Q: What does HSE06 ΔSCF on r²SCAN geometries give for a Zn atom (neighbours O at 1.98, 2.02, 2.04, 2.06 and 2.25 Å; nearest metal Ga at 2.95 Å) in amorphous InGaZnO4 (cooled at 3 K/ps) (defect-free, quenched sample 7) (remark: not checked against measurements; a learned potential made the glass)?
A: The Zn 2p binding energy relative to the average for zinc in the defect-free film is -0.02 eV.